Ru(PF3)2 adsorbed on Ru/Si-terminated CsCl-type RuSi(110) precovered with 6.2 P per nm² (0.97 nm² cell) was studied in rev-vdW-DF2 (remark: the surface itself rearranges; the layer rearranges into a higher form than its reference, and a lower one may exist), where its nearest surface P distance from adsorbate Ru equals 2.30 Å, its nearest surface Si distance from adsorbate Ru equals 2.57 Å, its shortest bond from adsorbate Ru to surface Ru equals 2.77 Å, its maximum Ru–P bond distance in the adsorbate equals 2.22 Å and its maximum F–P bond distance in the adsorbate equals 1.58 Å.